aqueous-phase Si–N bond rupture by HF at a corner SiF-NH linkage (silicon nitride modelled as a Si₄(NH)₆ cage with H on its other corners), with 3 extra explicit water molecules and 1 M etchant, via an associative route other than the lowest route identified by r²SCAN-D4/SMD//B3LYP-D4 (remark: this method missed its lab check; ωB97M-V's Si-N barriers are far below those from measured etch rates) → Gibbs energy barrier at 25 °C (largest rise from the reactants or any minimum reached first) 40.1 kJ/mol
silanol-terminated SiO₂ (α-cristobalite, (101) face) with 4.9 single ≡Si–OH sites per nm², S atom (in C7H12HfNS; bonded to H and Hf; accepting an H bond from O, donating an H bond to O) of the adsorbed product of the step O-Hf(C5H5)(NMe2)2* + H2S → O-Hf(C5H5)(NMe2)(SH)* + HNMe2 (earlier: HfCp(NMe2)3 binds at O-H and loses NMe2 as HNMe2), adsorption density 0.61 nm⁻² by r²SCAN ΔSCF on r²SCAN+rVV10 geometries (remark: not checked against measurements; the product may have lower forms) → core-level S 2p3/2 binding-energy shift (relative to S bonded to 2 H in gaseous H2S) -2.34 eV, initial-state part of the S 2p3/2 shift (relative to S bonded to 2 H in gaseous H2S) -0.34 eV, final-state (screening) part of the S 2p3/2 shift (relative to S bonded to 2 H in gaseous H2S) -2.00 eV
aqueous silicon–hydrogen bond oxidation in the Si(GeH₃)(SiH₃)(OH)–H cluster model of SiGe with H₂O₂ as the oxidant, with 3 extra water molecules treated explicitly, 1 mol L⁻¹ etchant, oxidation via a multistep mechanism by ωB97M-V/C-PCM//B3LYP-D4 (remark: this method missed its lab check; the change with temperature is unreliable) → log10 of the Eyring rate per bond in s⁻¹ (80 °C, 1 mol/L of etchant) -8.2
isolated K⁰–Ir⁰ atom pair, lowest state found, positive when the dipole vector (− to +) points toward Ir by scalar-relativistic r²SCAN → dipole moment (0.3 Å apart) 4.39 D, dipole moment (0.35 Å apart) 3.81 D, dipole moment (0.4 Å apart) 3.32 D, dipole moment (0.45 Å apart) 2.28 D, dipole moment (0.5 Å apart) 0.90 D, dipole moment (0.6 Å apart) 0.04 D
N_O near the a-Al₂O₃/a-InGaZn₄O₇ interface, in the amorphous InGaZn₄O₇, 6.4 Å away from interface 1 by r2SCAN (remark: one site in one model; shallow levels aren't counted; includes a wider rearrangement of the stack) → stable charge with the Fermi level at the VBM of amorphous InGaZn4O7 3 e, stable charge with the Fermi level at the CBM of amorphous InGaZn4O7 -1 e
a free-standing (100) film of 6 cation layers cut from non-polar orthorhombic (Pbcn) HfO2, indexed on a 4.9 × 5.7 × 5.2 Å cell, bare by r²SCAN+rVV10 (remark: not checked against measurements; the k-mesh can miss a band edge) → electron affinity (from the bulk band edge, mean of both faces) 2.75 eV
barium-doped tetragonal ZrO₂ (space group P42/nmc) with Ba on 3.12% of its cation sites and compensating vacancies on 1.56% of its O sites, Zr₃₁BaO₆₃ SQS supercell, one configuration, matched to the polar phase's (111) plane at +3% biaxial strain, own lowest-energy orientation by r²SCAN+rVV10 (remark: the tetragonal cell is distorted, and is tetragonal only on average) → mean Born effective charge of Ba 2.79 e, mean Born effective charge of Zr 5.34 e, mean Born effective charge of O -2.67 e
silicon-I, Ti in an interstitial position (Tiᵢ), total magnetization (μB): 3 for q = +1, 2 for q = 0 by HSE06 (remark: this level is far from its measurements; such values missed their lab check) → emission width at 0 K (hole capture at charge 0) 0.09 eV
the gas-phase dissociation tBuI → CH3CICH3 + CH3, parent molecule: tert-butyl iodide by r²SCAN-D4//ωB97X-D3(BJ) (remark: not checked against measurements) → bond dissociation energy at 0 K 3.27 eV
amorphous InGaO_x (In/Ga = 3/1), O atom (of those within 4 Å) whose 1s level changes most at an O vacancy holding one H (charge -1; with two electrons trapped on metals) by r²SCAN ΔSCF (remark: not checked against measurements; a learned potential made the glass; without the cell's charged background, about 0.2 eV higher per unit of positive charge; most sites may ionize in a larger cell; some sites include a lasting rearrangement of the glass; most sites are probably less stable than at charge +1) → core-level O 1s binding-energy shift (relative to its element's mean in the defect-free film, mean over 9 sites) -0.26 eV, core-level O 1s binding-energy shift (relative to its element's mean in the defect-free film, lowest of 9 sites) -0.87 eV, core-level O 1s binding-energy shift (relative to its element's mean in the defect-free film, highest of 9 sites) 0.47 eV, core-level O 1s binding-energy shift (relative to its element's mean in the defect-free film, mean over the 4 sites where it's bonded to 2 In and 1 Ga) -0.08 eV, core-level O 1s binding-energy shift (relative to its element's mean in the defect-free film, mean over the 4 sites where it's bonded to 3 In) -0.54 eV
CH₃Cl/Rh(111) by rev-vdW-DF2 → shortest bond from adsorbate Cl to surface Rh 2.44 Å, longest C-H bond length within the adsorbate 1.10 Å, C-Cl bond length within the adsorbate 1.82 Å
amorphous In-Ga-Zn-O (In:Ga:Zn = 2:3:1), Ga atom (neighbours O at 1.83, 1.83, 1.84 and 1.86 Å; nearest metal Ga at 2.84 Å; 4.58 Å from the defect) at an O vacancy (charge +1; the missing O was bonded to 1 In and 2 Ga; nearest metals Ga at 1.8 Å, In at 1.9 Å, Ga at 2.8 Å, Ga at 3.2 Å and Ga at 3.6 Å) by LAK on r²SCAN geometries (remark: not checked against measurements; a learned potential made the glass; the isotropic part lacks core polarization; this form is never the stable one in HSE06) → isotropic ⁶⁹Ga hyperfine coupling 28.6 MHz, principal ⁶⁹Ga hyperfine value (smallest in size) 26.5 MHz, principal ⁶⁹Ga hyperfine value (middle in size) 27.1 MHz, principal ⁶⁹Ga hyperfine value (largest in size) 32.1 MHz
AbA BcB CbC AcA polytype of 4-layer WSe₂, sites labeled bottom to top, uppercase for anions and lowercase for cations by optB86b-vdW (remark: not checked against measurements) → lattice constant (fixed at the lone layer's) 3.297 Å, interlayer binding energy (per interface) 25.00 meV/Å², electrostatic potential step (vacuum above minus below) 0.0 mV, out-of-plane 2D polarization (positive upward) 0.000 pC/m
wurtzite gallium nitride, As at the N position adjacent to B at the Ga position (As_{N}–B_{Ga}), charge 0, atom: Ga with 3 N at 1.93 to 1.94 Å and 1 As at 2.28 Å, 2.3 Å from the defect by HSE06 ΔSCF on r²SCAN geometries (remark: such values missed their lab check, which had only other elements) → core-level Ga 2p binding-energy shift (relative to the perfect crystal) -0.21 eV
bare Ru(0001) slab, reaction Ru(chd)(CO)3 → Ru(chd)(CO)3* (between the inhibitors; Ru(chd)(CO)3 = tricarbonyl(1,3-cyclohexadiene)ruthenium) at a full inhibitor layer of 3-hexyne (bound by hexyne → C6H9* + ½ H2; 3.2 per nm²), less one molecule per cell,, lateral cell area: 1.57 nm² by r²SCAN+rVV10 (remark: not checked against measurements; the inhibitors move aside, over an unknown barrier; the top may be a constrained point on the way into the layer) → transition-state energy (relative to the separated reactants) -0.17 eV, activation barrier (from the adsorbed state) 0.42 eV
cubic BAs (F-43m), interstitial O, in the growth that favours it most, with chemical potentials relative to the elements of -4.07 eV for O by r²SCAN with HSE06 band edges (remark: a lower state may be missing; not checked against measurements) → formation energy with Fermi level at valence band top (charge 0) 3.89 eV, formation energy with Fermi level in mid gap 3.89 eV
bare Mo(110) vs. amorphous Si₃N₄ (4.3 nm⁻² NH₂, 4.3 nm⁻² NH), initial uptake of Mo(CO)6 after the inhibitor C6H6 (100 Pa; a layer with a one-molecule gap in each cell wherever it stays), precursor supplied at 10 Pa by transition-state theory on optB88-vdW//r²SCAN+rVV10 (no better than guessing on published processes) (remark: r2SCAN+rVV10 missed its lab check on sticking probabilities; first steps on ideal surfaces, not a film's selectivity; one patch of a glass that a learned potential made; the slab has a lower form; this approach missed its lab check on selectivity; uptake on Mo(110) may be too high) → log10 of the uptake rate on Mo(110) over that on Si3N4 (150 °C) 10.4, log10 of the uptake rate on Mo(110) over that on Si3N4 (250 °C) 9.2, log10 of the uptake rate on Mo(110) over that on Si3N4 (350 °C) 8.4
reaction CNH* → NH* + C* on the Si-terminated tetragonal MoSi₂(112) surface by harmonic transition-state theory on r²SCAN+rVV10//rev-vdW-DF2 (remark: the same calculation in rev-vdW-DF2 missed its lab check on barriers; the barrier may be too low, as DFT didn't follow the whole path) → log10 of the forward rate constant in s⁻¹ (200 °C) 3.2, log10 of the forward rate constant in s⁻¹ (300 °C) 5.0, log10 of the forward rate constant in s⁻¹ (400 °C) 6.3
amorphous InZnO_x (In/Zn = 1/5), O atom (bonded to 1 In and 3 Zn; 3.80 Å from the defect) at an O vacancy holding two H (charge 0; as two H on metals; the missing O was bonded to 3 In; nearest metals In at 2.0 Å, In at 2.3 Å, In at 2.8 Å, Zn at 3.5 Å and Zn at 3.6 Å) by LAK on r²SCAN geometries (remark: such values missed their lab check; a learned potential made the glass) → quadrupole coupling C_Q of ¹⁷O -2.11 MHz
clean TiN(100), reaction Zr(NMe2)4 → C8H23N4Zr* + H* (by C-H scission, on the surface's metal atoms; Zr(NMe2)4 = tetrakis(dimethylamido)zirconium) at a full inhibitor layer of butanethiol (bound by BuSH → C4H9S* + ½ H2; 5.6 per nm²), 10 Pa gas pressure, 1.78 nm² cell by transition-state theory on rev-vdW-DF2//r²SCAN+rVV10 (remark: not checked against measurements; from a constrained structure, not a true saddle; the final products' energy is unknown; the inhibitors move aside, over an unknown barrier; the reference layer relaxed to a lower form; with estimated vibrations) → log10 of the net rate per site in s⁻¹, ignoring competing reactions (150 °C) -62.7, log10 of the net rate per site in s⁻¹, ignoring competing reactions (250 °C) -52.2, log10 of the net rate per site in s⁻¹, ignoring competing reactions (350 °C) -45.0
interstitial F in amorphous Ga-Zn-O with an Ga/Zn atomic ratio of 1/2, fluoride site in the -1 state, F bound to 3 Zn (1.98, 2.09, 2.13 Å), EF at the CB edge, vs. ½F₂ by r2SCAN (remark: a learned potential made the glass; not checked against measurements; one site in one model; includes a lasting rearrangement of the glass) → formation energy (charge -1) -3.53 eV
InAs (indium arsenide) (F-43m), glide on (111) with slip vector 1/2[1-10], shuffle-type slip, 10×10²⁰ h⁺/cm³ of free carriers by r2SCAN → slip vector length 4.320 Å
gas-phase ion-pair dissociation e⁻ + CF₂Br → CFBr⁺ + F⁻ + e⁻ by ωB97M-V//ωB97X-D3(BJ) (remark: not checked against measurements) → thermochemical threshold energy at 0 K 10.49 eV
gaseous AlHBr2 by PBE0-D3(BJ) → dipole moment 0.86 D, HOMO energy -8.63 eV, computed HOMO-LUMO gap 6.99 eV, zero-point energy 23.9 kJ/mol, standard entropy at 298 K 311 J/(mol K), harmonic wavenumber of the strongest infrared band 631 cm-1
gaseous SnMeBr, name: bromo(methyl)tin by ωB97M-V without VV10//ωB97X-D3(BJ) (remark: not checked against measurements) → mean static electronic polarizability 12.0 Å³
the gas-phase dissociation SiH2(NMe3) → SiH2 + NMe3 by ωB97M-V//ωB97X-D3(BJ) (remark: not checked against measurements) → bond dissociation energy at 0 K 1.36 eV
initially bare cubic TaN(100), after replacing 10.4 N per nm² by O, removal of one surface atom as Ta(g), lateral cell area of 0.77 nm² by rev-vdW-DF2//r²SCAN+rVV10 (remark: not checked against measurements; a rebuilt layer, which a real surface needn't reach; an upper bound; the starting surface has a lower form) → removal energy (at the easiest site found, with any ligands taken from the surface) 11.23 eV
rocksalt-structured AlN with substitutional Yb at a cation fraction of 8.33%, fully relaxed, single Al₄₄Yb₄N₄₈ SQS by PBEsol (remark: the same calculation in r2SCAN+rVV10 missed its lab check) → energy relative to the wurtzite phase 221.1 meV per formula unit
zinc-blende indium phosphide, vacancy on the P sublattice, defects of charge +3 at 1 × 10²⁰ cm⁻³, no scattering by free electrons or holes by PBEsol (partly with r²SCAN force constants) + T-matrix and Boltzmann transport (remark: the same calculation in r2SCAN missed its lab check on dopants that give free carriers; the defect's scattering is probably a little low; a lower structure may have been missed; this charge state may not be the stable one) → lattice thermal conductivity at 300 K (free paths limited by boundaries to 20 nm) 2.87 W/(m K), lattice thermal conductivity at 300 K (free paths limited by boundaries to 100 nm) 4.98 W/(m K), lattice thermal conductivity at 300 K (free paths limited by boundaries to 1000 nm) 7.72 W/(m K)
polar Pca2₁ phase of ZrO₂ with 6.25 cat.% La and 3.12 cat.% Mo, fully relaxed, single Zr₂₉La₂MoO₆₄ SQS by r²SCAN+rVV10 → mean static permittivity (at fixed strain) 28.6, static permittivity along the long axis a (at fixed strain) 23.0, static permittivity along b (at fixed strain) 30.9, static permittivity along the polar axis c (at fixed strain) 31.7
the reaction HCl* + O* → OH* + Cl* on Ni/Si-terminated NiSi(010) (axes b < a < c) by harmonic transition-state theory on RPBE//rev-vdW-DF2 → log10 of the forward rate constant in s⁻¹ (200 °C, per site at unit coverages) 11.2, log10 of the forward rate constant in s⁻¹ (300 °C, per site at unit coverages) 11.2, log10 of the forward rate constant in s⁻¹ (400 °C, per site at unit coverages) 11.2, log10 of the backward rate constant in s⁻¹ (300 °C, per site at unit coverages) 3.4
oxygen vacancy (V_O) close to the interface between amorphous SiO₂ and amorphous InGaZnO₄ (model 2), 6.6 Å into the amorphous InGaZnO4 from interface 1, total charge +2, reaction: H in the O vacancy + H on a nearby anion → the vacancy + H2 by r2SCAN (remark: one path at one site in one model; the end is hardly a minimum; not checked against measurements) → reverse barrier 0.01 eV